Computed values

Crystal; Space group; Method; Result; observed
Al8N4AsP3; Cm, monoclinic; OFR2; volume 14.8 Å³ per atom; -
stannite Cu2ZnSiTe4; -; M06-HF; calculated band gap 5.80 eV; band gap 1.47 eV (tetragonal)